Crystal & Symmetry & Case & Method & Result \\
\hline
SrGa$_{2}$S$_{4}$ (strontium thiogallate) & Cccm & (011) surface plane & r²SCAN & ionization potential (IP) 6.66 eV \\
Y$_{2}$GeO$_{5}$ (yttrium oxyorthogermanate) & C2/c & - & r²SCAN+rVV10 & K$_{0}$ 79 GPa \\